DFT results

When Pb on Ga's site in luzonite Ga3AlAs4 in P-43m (an ordered alloy) is calculated with hybrid DFT (HSE06), the d<sub>min</sub>(Pb–As), q = +1 is 2.64 Å, the lead displacement from the lattice site in the +1 charge state is 0.00 Å, the d<sub>min</sub>(Pb–As), q = -1 is 2.79 Å and the lead displacement from the lattice site in the -1 charge state is 0.49 Å.